Simulation summary

At the PET-OMat-S (machine-learned potential) level, Cr₆FePt₅ (Immm) shows a formation energy of -0.13 eV per atom.
At the MS2 level, Sc₄Rh₃Cu (P4/mmm) shows a calculated band gap of 0.00 eV.